Calculated properties

Formula, Symmetry, Case, Method, Result
ZrRuRhZn, Pmmm, -, GGA-PBEsol, D(E) averaged from about 0.2 eV below to about 0.2 eV above EF 0.583 states/eV per atom; mean Fermi speed 3.864 10⁵ m/s; G_VRH 77.19 GPa; Young's modulus (Voigt–Reuss–Hill average) 205.0 GPa; directionally averaged bare plasma frequency 4.669 eV; direction-averaged ρλ 11.56 10⁻¹⁶ Ω m²
RuSn2, I4/mcm, "biaxial ε∥ = -1%, (110) plane", PET-OMAD-S (machine-learned potential), strain energy 2.769 meV atom⁻¹; average of the two in-plane principal stresses (tension taken as positive) -2.343 GPa
ordered CuGa0.5Al0.5Te2, I-4, -, GGA-PBEsol, harmonic mean of the directional hole effective masses 0.175 m_e
ordered Hg0.5Zn0.5Se, I-42d, -, GGA-PBEsol, "single-crystal elastic constant C44 28.89 GPa; largest normal-mode wavenumber at the simulation cell's Brillouin-zone center 218.3 cm^-1; polycrystalline Poisson's ratio ν (Hill average) 0.341; speed of sound (longitudinal, polycrystalline) 3.499 km s⁻¹; transverse wave speed cT in a polycrystalline solid 1.718 km s⁻¹; Debye temperature ΘD from the average sound velocity 195.6 K"
ordered Mg0.25Hg0.75S0.5Te0.5, R3m, "biaxial ε∥ = +2%, (0001) plane", GGA-PBEsol, minimum optical phonon frequency ω_min at the Γ point (imaginary modes negative) 17.44 cm^-1
CsAcSeTe, R3m, -, HSE, calculated minimum direct energy gap 3.054 eV
Rb2TlI3, Immm, "biaxial ε∥ = +1.5%, (001) plane", HSE, calculated minimum direct energy gap 4.214 eV; strain energy 1.271 meV atom⁻¹; average of the two in-plane principal stresses (tension taken as positive) 0.268 GPa
InAl2P3, P3m1, at a pressure of 2 GPa, HSE, calculated electronic band gap 1.90 eV
Y2Ru3Cu, R-3m, -, MACE-MPA-0 (machine-learned potential), cell volume per atom 17.8 Å³/atom
RbK4AuBi2, R-3m, -, HISS, calculated electronic band gap 1.01 eV
ordered Sr0.25Ca0.75O, Pm-3m, "biaxial ε∥ = +1%, (001) plane", PBEsol+D3(BJ), calculated minimum direct energy gap 3.119 eV
Y2CBr2, R-3m, shear strain of +1.2% between the [11-20] and [0001] directions, rVV10, strain energy 0.115 meV atom⁻¹; shear stress component 0.127 GPa
ordered Ba0.5Ca0.5PtN, P-4m2, -, GGA-PBEsol, "polycrystalline Poisson's ratio ν (Hill average) 0.305; speed of sound (longitudinal, polycrystalline) 4.446 km s⁻¹; transverse wave speed cT in a polycrystalline solid 2.354 km s⁻¹; Debye temperature ΘD from the average sound velocity 297.2 K"
ordered MgS0.4Se0.2Te0.4, R3m, -, rMS-RPBEl, me* 0.26 m_e
HfBi2, P4/nmm, -, LDA, D(E) averaged from about 0.2 eV below to about 0.2 eV above EF 0.412 states/eV per atom
ordered Mg0.25Cd0.75S0.25Se0.75, R3m, "+2% (0001) biaxial strain, out-of-plane dimension fixed", HSE, calculated minimum direct energy gap 1.775 eV; strain energy 7.906 meV atom⁻¹; average of the two in-plane principal stresses (tension taken as positive) 2.216 GPa